Simulation summary

bixbyite In2O3 in Ia-3, Co on In's site, charge -1, spin 3/2, on the In site with 6 O at a mean 2.19 Å, about C2 symmetry, nucleus: In with 6 O at 2.11 to 2.25 Å, 3.83 Å from the atom with the most spin, mean of 2 alike by r2SCAN on HSE06 geometries (remark: rough, as it's sensitive to the k-mesh; the isotropic part lacks core polarization) -> isotropic hyperfine coupling constant a_iso for ¹¹⁵In 11.5 MHz, b(¹¹⁵In) (A∥ = a + 2b) 0.57 MHz